First-principles data

crystal & case & functional & remark & result \\
\hline
polar Pca2₁ Hf0.5Zr0.5O2 with cation-site Gd and anion-site F fractions of 6.25% and 3.12% respectively & stress-free, one quasi-random Hf15Zr15Gd2O62F2 cell & r²SCAN+rVV10 & not checked against measurements & tr(ε_∞)/3 4.79 \\
amorphous InGaZnO4 of low density (5.53 g/cm³) & O atom (bonded to 2 In and 1 Ga; 3.38 Å from the defect) at an O vacancy holding two H (charge 0; as two H on metals; the missing O was bonded to 3 In and 1 Ga; nearest metals Ga at 1.9 Å, In at 2.3 Å, In at 2.4 Å, In at 2.8 Å and In at 3.6 Å) & r²SCAN & such values missed their lab check; a learned potential made the glass; includes a lasting rearrangement of the glass & ¹⁷O quadrupolar coupling constant C_Q 5.08 MHz; electric field gradient asymmetry parameter 0.69 \\